First-principles data

Compound, Symmetry, System, Theory, Remark, Result
bare anatase TiO2(101), -, "surface Ti atom (bonded to 5 O, and to F of the adsorbate; 0.9 Å below the adsorbate-free surface's top heavy atom; one of 2 alike) beside reacted hexafluorobutadiene (rearranged), coverage 0.86 per nm²", r2SCAN+rVV10, other products may be lower, d_min(Ti–O) 1.78 Å; length of the longest titanium–oxygen bond 2.02 Å; d(Ti–F_ads) 2.55 Å
beta-Ga2O3, C2/m, "In on Ga's site next to Zn on Ga's site, charge -1, on the Ga site with 6 O at 1.94 to 2.07 Å, atom: O with 2 Ga at 1.84 to 2.01 Å, 1 In at 2.12 Å and 1 Zn at 2.21 Å, 2.1 Å from the defect", r2SCAN ΔSCF, such values missed their lab check, ΔE_B(O 1s) relative to the same site in the perfect lattice -0.78 eV; O 1s binding energy minus its site-averaged value in the defect-free lattice -0.68 eV; initial-state O 1s binding-energy shift with respect to the corresponding site in the pristine crystal -0.79 eV; final-state term of the O 1s CLS (referenced to the equivalent site in the defect-free bulk) 0.01 eV
Zn2SnO4 (P4122) doped with Ti on 3.12% of the Zn sites (7.7×10²⁰ cm⁻³), -, "uncharged dopants in a regular array, each next to 6 oxygen atoms, r2SCAN lattice as before doping, SOC ignored", TASK on r2SCAN geometries, not checked against measurements, mean position of the second-lowest majority-spin-channel Ti-d state in the conduction band with respect to the valence-band top 4.13 eV; onset of the second-lowest majority-spin Ti d-derived conduction-band level above the VBM 4.06 eV; top of the second-lowest majority-spin Ti d level in the conduction band above the valence band edge 4.20 eV; filling of the second-lowest majority-channel Ti d resonance in the conduction band 0.0 %; Ti character of the second-lowest majority-spin Ti d resonance in the conduction band 82 %
surface reaction MoI* + H* → Mo* + HI* on the Si-terminated Mo5Si3(110) surface, -, -, harmonic transition-state theory on optB88-vdW//rev-vdW-DF2, "the same calculation in rev-vdW-DF2 missed its lab check on barriers; the path's real top is probably higher; only an estimate, as no saddle converged", "common logarithm of the rate constant of the forward reaction in s⁻¹ per site, at 200 °C and unit coverages -15.4; common logarithm of the rate constant of the forward reaction in s⁻¹ per site, at 300 °C and unit coverages -10.3; common logarithm of the rate constant of the forward reaction in s⁻¹ per site, at 400 °C and unit coverages -6.7; log10 of the reverse rate coefficient in s⁻¹ per surface site at 300 °C, for unit coverages of the reacting species 11.9"
reaction Rh(CH2CHCHCH2)(Cp)* → Rh(cyclo[CCHCHCHCH])(CH2CHCHCH2)* + H* on Rh(111) precovered with 12.7 H per nm², -, 1.57 nm² surface supercell, harmonic transition-state theory on rev-vdW-DF2, "this method missed its lab check on clean surfaces' barriers; the barrier may be too high, as the path starts above the reactants' lowest state; may be too fast, as any rise to the separated fragments isn't counted", "log₁₀ of the reaction probability per gas-surface collision at 300 °C, without blocking by the layer 0.0"
reconstructed bare β-Si3N4(0001), -, "one impact of a neutral 25 eV Ar atom, normal incidence, aimed 0.1 Å from the highest atom (N), path passing 0.10 Å from N at the top and 1.47 Å from Si 0.6 Å below the top, slab at 0 K, depth below the host's highest atom (negative above)", r2SCAN molecular dynamics, "one trajectory, not a mean", projectile depth d(t = 1.2 fs) -3.37 Å; projectile depth d(t = 7.1 fs) -2.72 Å; projectile depth d(t = 13.1 fs) -2.07 Å; projectile depth d(t = 19.7 fs) -1.44 Å; projectile depth d(t = 23 fs) -1.19 Å; projectile depth d(t = 31.3 fs) -0.78 Å
TaBr5 adsorbed on Al-terminated Al3Ta(110) precovered with 7.2 CH3 per nm², -, 1.4 nm² cell, rev-vdW-DF2, an adsorbed state may be short-lived; the layer has a lower arrangement that the search missed, "Bader charge on the adsorbate (net) -0.06 e; work function change upon adsorption, ΔΦ -0.10 eV; maximum harmonic vibrational wavenumber of the adsorbate 272 cm⁻¹"
Re, #194, "N at an interstitial site, lowest-energy site, N coordinated by 6 Re", DFT-r2SCAN, -, shortest N-Re interatomic distance 2.05 Å; distance from N to the nearest ideal Re lattice site 1.95 Å
"Si(100)-(2×1), with one OH and one H on each dimer, and every OH on the same side of the row", -, "surface O atom (bonded to H and Si, and to Al of the adsorbate; donating an H bond to O; level with the adsorbate-free surface's top heavy atom) beside intact adsorbed Al(NMe2)3, coverage 0.85 per nm²", r2SCAN on r2SCAN+rVV10 geometries, "the surface is metastable, as it has a lower form; at best metastable, as a reacted form is lower", "Bader charge on O in the ground state -1.62 e; QTAIM charge of O in the presence of the core hole, including the hole's charge -1.02 e"
Al2Pt, #225, "C1 (fluorite) structure, balanced biaxial tensile strain in (100), out-of-plane lattice spacing relaxed", DFT-r2SCAN, past the first instability in r2SCAN, in-plane normal stress component parallel to [010] at the stress maximum (positive if tensile) 23.8 GPa; in-plane normal stress σ ⊥ [010] at σ_max (+ for tension) 23.8 GPa; minimum Al–Al distance at maximum stress among atoms that are neighbors in the unstrained crystal 2.54 Å; max. Al-Al interatomic distance at max. stress (zero-strain neighbor list) 3.66 Å; d_min(Pt–Al) at peak stress (neighbor pairs of the unstrained lattice) 2.88 Å; maximum Pt–Al bond length at peak stress (bonds as defined in the unstrained crystal) 2.88 Å
bare (100) face of TiN, -, "Co atom (in C11H10Co2O5; bonded to 5 C and Co, and to Ti of the surface) of the adsorbed product of the step CCTBA → CO* + C11H10Co2O5* (CCTBA dissociates at its Co-C bond), adsorbed at an areal density of 0.86/nm²", RPBE ΔSCF on r2SCAN+rVV10 geometries, not checked against measurements; the product may have lower forms; less sure for a transition metal in a compound, "core-level Co 2p3/2 binding-energy shift (relative to Co bonded to 5 C and Co in gaseous CCTBA, after adding the adsorbate-free surface's work function) -4.08 eV"
W on Hf's site near the interface of amorphous HfO2 on amorphous SiO2, -, "0.3 Å into the amorphous HfO2 from interface 2, at a site bonded to 7 O", DFT-HSE06, one site in one model, "net spin magnetic moment in charge state -4 0.00 μ_B; shortest bond length of the W atom, to O, charge state -4 2.087 Å; net atomic charge on the W atom from IAO population analysis, charge state -4 0.73 e"
B2Hf, #191, "vacancy-mediated migration of Sc, replacing hafnium, with a hafnium-site vacancy as its partner", RPBE on r2SCAN geometries, the same calculation in r2SCAN missed its lab check; may not be converged with the cell's size, Q at fixed vacancy concentration 6.37 eV
amorphous gallium zinc oxide with an atomic Ga:Zn ratio of 2:1, -, "O atom (bonded to 2 Ga and 1 Zn at 1.85 to 1.90 Å) (the lower in coupling of 2 such), quenched sample no. 3, free of defects", r2SCAN with semicore states, such values missed their lab check; a learned potential made the glass, oxygen-17 quadrupolar coupling C_Q 3.59 MHz
unpassivated diamond (100) 2×1 with symmetric dimers, -, "Cl atom (bonded to C of the surface) of reacted SiCl4 (split into Cl3Si (on C) and Cl (on C)), adsorbed at an areal density of 0.99/nm²", PBEsol ΔSCF on r2SCAN+rVV10 geometries, "its lab check passed, but had no case like this; other products may be lower", "Cl 2p3/2 BE (vs. E_vac of the adsorbate-free surface, one-point calibration to experiment) 205.09 eV"
amorphous gallium zinc oxide with an atomic Ga:Zn ratio of 5:1, -, "O atom (bonded to 2 Ga and 1 Zn at 1.83 to 1.94 Å), quenched sample no. 7, free of defects", LAK on r2SCAN geometries, such values missed their lab check; a learned potential made the glass, oxygen-17 quadrupolar coupling C_Q 6.16 MHz